DFT results

Calculations on an O atom (neighbours Zn at 1.88 Å (which has 4 O), Zn at 1.93 Å (4 O), In at 2.07 Å (5 O); 3.32 Å from the defect) at an O vacancy (charge 0; the missing O was bonded to 3 In; nearest metals In at 1.8 Å, In at 1.9 Å, In at 2.3 Å, Zn at 3.1 Å and Zn at 3.2 Å) in amorphous In-Zn oxide (In:Zn = 1:5) (1 eV broadening, energy scale calibrated to ZnO's measured peak) with r2SCAN with half a core hole (remark: such values missed their lab check; a learned potential made the glass) yield a position of the 5th of 5 absorption peaks at the O K edge of 546.5 eV.
With r2SCAN with a full core hole, we obtain for an O atom (neighbours Zn at 1.93 Å (which has 4 O), Zn at 1.94 Å (3 O), Zn at 1.98 Å (4 O), In at 2.34 Å (6 O)) in non-crystalline InGaZnO4 formed by cooling at 270 kelvin per picosecond (defect-free, quenched sample 6, 1 eV broadening, energy scale calibrated to ZnO's measured peak) (remark: such values missed their lab check; a learned potential made the glass) a position of the 5th of 5 absorption peaks at the O K edge of 546.3 eV.
Calculations on an O atom (neighbours Ga at 1.83 Å (which has 4 O), Ga at 1.89 Å (4 O), In at 2.20 Å (5 O)) in amorphous In-Ga-Zn-O (In:Ga:Zn = 1:4:1) (defect-free, quenched sample 3, 1 eV broadening, energy scale calibrated to ZnO's measured peak) with r2SCAN with half a core hole (remark: such values missed their lab check; a learned potential made the glass) yield a position of the 5th of 5 absorption peaks at the O K edge of 545.2 eV.
Calculations on an O atom (neighbours Zn at 1.91 Å (which has 4 O), In at 2.09 Å (5 O), In at 2.11 Å (5 O); 2.46 Å from the defect) at an O vacancy (charge 0; the missing O was bonded to 2 In and 1 Ga; nearest metals Ga at 1.5 Å, In at 1.7 Å, In at 2.5 Å, Ga at 2.8 Å and Zn at 3.1 Å) in amorphous In-Ga-Zn-O (In:Ga:Zn = 2:3:1) (1 eV broadening, energy scale calibrated to ZnO's measured peak) with r2SCAN with half a core hole (remark: such values missed their lab check; a learned potential made the glass) yield a position of the 5th of 5 absorption peaks at the O K edge of 546.9 eV.
Calculations on an O atom (of a hydroxyl; neighbours Ga at 1.87 Å (which has 4 O), Ga at 1.98 Å (5 O); H at 0.967 Å; 0.97 Å from the defect) at interstitial H (charge +1; as a hydroxyl; nearest metals Ga at 2.4 Å, Ga at 2.4 Å, Ga at 2.8 Å, Ga at 3.0 Å and Ga at 3.3 Å) in amorphous Ga2O3 (1 eV broadening, energy scale calibrated to ZnO's measured peak) with r2SCAN with half a core hole (remark: such values missed their lab check; a learned potential made the glass) yield a position of the 5th of 5 absorption peaks at the O K edge of 547.0 eV.
Calculations on an O atom (neighbours Zn at 1.88 Å (which has 3 O), In at 2.06 Å (4 O), In at 2.12 Å (5 O); 2.43 Å from the defect) at an O vacancy (charge +2; the missing O was bonded to 3 In and 1 Ga; nearest metals In at 2.4 Å, In at 2.5 Å, Ga at 2.6 Å, In at 2.8 Å and Zn at 3.4 Å) in amorphous In-Ga-Zn-O (In:Ga:Zn = 5:1:6) (1 eV broadening, energy scale calibrated to ZnO's measured peak) with LAK with a full core hole on r2SCAN geometries (remark: such values missed their lab check; a learned potential made the glass) yield a position of the 5th of 5 absorption peaks at the O K edge of 546.6 eV.